DFT results

crystal & symmetry & method & computed energy gap [eV] \\
\hline
rhombohedral Sb1 Se3 Si1 & #148 & HSE06+D3(BJ) & 0.84 \\